Computed values

At the PBEsol + harmonic transition-state theory on rescaled RPBE geometries and vibrations level, O diffusing interstitially in Ni in Fm-3m (FM order, O2 atmosphere at 1 bar, ideal dilute solution model, compound phases excluded) (remark: the same calculation in RPBE missed its lab check on diffusivities) shows a log10 P (permeability in atoms/m/s, T = 100 °C) of 0.5, a log10 P (permeability in atoms/m/s, T = 400 °C) of 8.3 and a log10 P (permeability in atoms/m/s, T = 800 °C) of 11.9.